TiFe₆Ge₆ (space group P6/mmm, No. 191), germanium-site silicon (site 1 of 3), 16.7% Si substitution
functional: WC
DOS near EF (about ±0.4 eV): 0.862 states/eV per atom
spin polarization near the Fermi level: -16.64 %
total spin moment ms of the cell: 11.19 Bohr magnetons
max. atomic spin moment ms: 1.875 Bohr magnetons

W₃VS₈ (space group P-6m2, No. 187), tungsten-site bismuth (site 2 of 2), 16.7% Bi substitution
functional: PBE+D3(BJ)
DOS near EF (about ±0.4 eV): 0.243 states/eV per atom
spin polarization near the Fermi level: -15.63 %
total spin moment ms of the cell: 1.515 Bohr magnetons
max. atomic spin moment ms: 0.749 Bohr magnetons

NbMo3S8 (space group Pmm2), neutral S vacancy (site 2 of 4), 24-atom cell
functional: PBE
DOS near EF (about ±0.4 eV): 0.341 states/eV per atom

iron carbide (space group R-3c, No. 167)
functional: r2SCAN
DOS near EF (about ±0.4 eV): 0.576 states/eV per atom
spin polarization near the Fermi level: -51.75 %
max. atomic spin moment ms: 2.201 Bohr magnetons

SrCu₂Sb₂ (space group P4/nmm, No. 129)
functional: PBE
DOS near EF (about ±0.4 eV): 0.282 states/eV per atom

nickel monosulfide (space group P-3m1, No. 164), neutral nitrogen in an interstitial position, 36-atom supercell
functional: r2SCAN
DOS near EF (about ±0.4 eV): 0.699 states/eV per atom

Si₃C (space group R3m, No. 160), carbon-site boron, 11.1% B substitution
functional: r2SCAN
DOS near EF (about ±0.4 eV): 0.130 states/eV per atom

FePtPdNi (space group Pmmm, No. 47)
functional: LDA
DOS near EF (about ±0.4 eV): 1.074 states/eV per atom
spin polarization near the Fermi level: -49.35 %
max. atomic spin moment ms: 3.033 Bohr magnetons